First-principles data

DFT-HSE06 predicts that O8 Sn3 Sr2 [C2/m, No. 12] (temperature: 300) has a lattice contribution to the thermal conductivity at room temperature, maximum over all directions (Boltzmann transport, HSE06) of 11.20 W m⁻¹ K⁻¹, an isotopically pure mean κ$_{L}$ at room temperature (HSE06, BTE) of 9.24 W m⁻¹ K⁻¹, a four-phonon scattering fraction for heat-carrying phonons at room temperature (BTE, HSE06) of 3.2 %, a Λ$_{50}$ at room temperature (phonon BTE, HSE06) of 73.7 nm, a κ$_{lat}$ (a axis, 300 K, HSE06 BTE) of 7.15 W m⁻¹ K⁻¹ and a HSE06 phonon thermal conductivity in the b direction at room temperature from Boltzmann transport theory of 9.65 W m⁻¹ K⁻¹.